DFT results

- gas-phase reaction GeMe3(nBu) → GeMe3 + nBu: ωB97M(2)//PBE0-D3(BJ) BDE at 298 K 331.7 kJ mol⁻¹
- gas-phase reaction Mg(MeCp)2 → Mg(MeCp) + MeCp: ωB97M(2)//PBE0-D3(BJ) (remark: not checked against measurements) BDE at 298 K 323.6 kJ mol⁻¹
- gas-phase reaction AsEt → As + Et: CCSD(T)//PBE0-D3(BJ) BDE at 298 K 214.1 kJ mol⁻¹
- gas-phase reaction SeMeEt → SeMe + Et: ωB97M(2)//PBE0-D3(BJ) BDE at 298 K 262.3 kJ mol⁻¹